First-principles data

According to r2SCAN meta-GGA, Ga3ZnAg4Ba2 (space group P-4m2) (remark: elastically unstable) has a C11 of 88.4 GPa, a C12 of 24.2 GPa, a C13 of 50.5 GPa, a C33 of 61.9 GPa, a C44 of 15.4 GPa and a C66 of -0.8 GPa.